Computed values

Task: estimate the HSE06 result for Ca₄O₁₀Zr₃ (space group Pbca).
Answer: formation energy -3.37 eV per atom

Task: estimate the r²SCAN+rVV10 result for Cs3LaSb2O6 (space group P-3m1).
Answer: volume 22.9 Å³ per atom

Task: estimate the derived from Eliashberg theory (on r²SCAN's linear response, with PBEsol's spin-orbit correction) result for C₄Nb₄Ta (space group C2/m) (spin-orbit: if heavy).
Answer: depairing current density without defects 5.9 MA/cm²

Q: What does r²SCAN+rVV10 give for Cs2NaScI6 (space group Fm-3m)?
A: The density is 4.33 g/cm³, the energy above competing phases is 13 meV/atom and the cohesive energy is 3.15 eV/atom.

Task: estimate the HSE06 result for Bi₂Ge₂Se₅ (space group P3̄m1).
Answer: computed least direct gap 0.85 eV

Task: estimate the r²SCANh result for SrIn2S4 (space group Fddd).
Answer: magnetic moment 0.00 μB per atom

Task: estimate the AMSET without the carriers' screening of phonons (r²SCAN's bands fitted to HSE06's, with spin-orbit coupling) result for ordered MgTe₀.₈S₀.₂ (space group I4̄) (temperature: 600, bands: hse06, carriers: electrons, doping: 19).
Answer: Seebeck coefficient with 10¹⁹ electrons per cm³ at 600 K by AMSET -210 μV/K, peak power factor with electrons at 600 K by AMSET 7.4 μW/(cm K²), peak power factor with electrons at 600 K by AMSET along the best axis 7.5 μW/(cm K²), ratio of the best axis's peak power factor with electrons at 600 K by AMSET to the worst axis's at that doping 1.0 and peak figure of merit with electrons at 600 K for an assumed lattice 0.24

Q: What does PBEsol give for Cd₃SeTe₂ (space group Cc) (temperature: 300)?
A: The lattice thermal conductivity along c at 300 K by the Boltzmann equation in PBEsol is 4.21 W/(m K).

Q: What does r2SCAN give for N₃PSi (space group P2₁)?
A: The volume is 11.2 Å³ per atom.

Q: What does r2SCAN give for the (20-25) surface of Ag2ZrTeO6 (space group R-3)?
A: The surface energy is 1.14 J/m².

Q: What does r2SCAN give for the (130) RuZr₄ surface (space group I4/m)?
A: The work function is 3.63 eV.

Q: What does r2SCAN give for CsHoO₈P₂Rb₂ (space group P3̄m1) (remark: 4f moments left out)?
A: The magnetic moment is 0.00 μB per atom.

Q: What does r2SCAN give for Al₈LiMn₂ (space group Cm)?
A: The magnetic moment is 0.00 μB per atom.

Task: estimate the r2SCAN result for CaMg8 (space group I4/mmm).
Answer: formation energy 0.00 eV per atom

Task: estimate the Boltzmann equation in the hybrid HSE06, with La's mass set to 45 result for lanthanum stannate (space group Fd3̄m) (temperature: 300, grain: 20, mass of: La, mass: 45.0).
Answer: mean lattice thermal conductivity at 300 K by the Boltzmann equation in HSE06, with one element's mass changed 7.26 W/(m K), lattice thermal conductivity in its best direction at 300 K by the Boltzmann equation in HSE06, with one element's mass changed 7.26 W/(m K), lattice thermal conductivity in its worst direction at 300 K by the Boltzmann equation in HSE06, with one element's mass changed 7.26 W/(m K), ratio of the best direction's lattice thermal conductivity to the worst's at 300 K by the Boltzmann equation in HSE06, with one element's mass changed 1.00, mean lattice thermal conductivity with one isotope of each element at 300 K by the Boltzmann equation in HSE06, with one element's mass changed 7.31 W/(m K) and mean width of the phonons, as a share of their frequency, at 300 K by the Boltzmann equation in HSE06, with one element's mass changed 2.05 %

Q: What does r²SCAN+rVV10 give for ordered KTe₀.₅Se₁.₅ (space group P2₁/c)?
A: The bulk modulus is 13 GPa.